First-principles data

MgCu<sub>2</sub>Sn(10-12) slab (#194) by r²SCAN -> surface energy σ 0.77 J/m²